Task: estimate the ωB97M(2)//PBE0-D3(BJ) result for the gas-phase reaction [AlH2(SMe)]2 → 2 AlH2(SMe) (remark: not checked against measurements).
Answer: dissociation enthalpy at 298 K 179.6 kJ mol⁻¹